Simulation summary

At the HSE06 level, titanium on the iodine site in CsIO3 in No. 31 (substituted fraction x = 1/6) shows a lattice constant a of 6.791 Å, a lattice constant b of 4.526 Å, a lattice constant c of 6.768 Å, a mean distance from the doped site to its 3 nearest neighbours of 1.782 Å and a change in volume per atom of -2.562 %.
At the r2SCAN level, the (001) surface of PtMg2Sr in No. 63 (12.2-Å-thick slab) shows a work function of 3.33 eV.
According to WC, the (100) surface of Ce2Pd2Pb in P4/mbm (3.9 Å film) (remark: doubtful: it includes the strain energy of another functional's geometry) has a surface energy of 1.39 J/m².
According to HSE06, the (110) surface of CoSc5 in No. 12 (12.4-Å-thick slab) has a computed band gap of 0.00 eV.
At the N12 level, a (110) film of ScZrPtPd (about 9 Å thick, with Ni for the outermost Pd) shows a work function of 3.20 eV.
At the r2SCAN+rVV10 level, CuCo3La2As4 in No. 115 (remark: doubtful: it includes the strain energy of another functional's geometry) shows a formation energy of -0.79 eV per atom.
According to LDA, neutral antisite palladium on the germanium sublattice in Pd2Ge in No. 139 (24-site supercell, μ_Pd at the Pd-rich limit) (remark: doubtful: it includes the strain energy of another functional's geometry) has a formation energy of 1.05 eV.
According to LDA, a (100) film of Ag2BaGe2 (t ≈ 9 Å, outermost Ag atoms replaced with Cd) has a work function of 3.50 eV.
At the r2SCAN level, the (010) surface of AlGa2Sr2 in No. 12 (6.9-Å-thick slab) shows a surface energy of 0.83 J/m².
According to HSEsol, the (100) surface of SrCuNiP2 in I-4m2 (8.0 Å film) has a density of states within about 0.2 eV of the Fermi level of 0.399 states/eV per atom.
At the PBEsol+DMFT level, manganese on the indium site (site 2 of 2) in InSb-IV in No. 63 (substituted fraction x = 1/12) shows a largest lasting moment of a d shell in the paramagnet of 4.117 μB and a largest instantaneous moment of a d shell of 4.196 μB.
At the vdW-DF-cx level, Y2MgBaO5 in No. 71 (remark: doubtful) shows a hole mass (harmonic mean over directions) of 1.423 m_e.
At the r2SCAN level, Bi substituting for Ge in Ti2PtNiGe2 in P-4m2 (1 in 8) shows a computed widest gap near the Fermi level of 0.368 eV and a computed gap between filled and empty levels of 0.000 eV.
At the HSE06 level, a (10-10) film of Al3Ga2IrSc3 (thickness t ≈ 12 Å (ordered-cell indices), Si substitution at the outermost Ga sites) shows a computed band gap of 0.00 eV.
According to HSE06, the (001) surface of Mo8WNb2 in No. 12 (20.4-Å-thick slab) has a density of states within about 0.2 eV of the Fermi level of 0.516 states/eV per atom.
According to SCAN, a neutral vacancy on the hydrogen sublattice in TlPd3H in No. 221 (cell size N_atoms = 40) has a density of states within about 0.4 eV of the Fermi level of 0.292 states/eV per atom.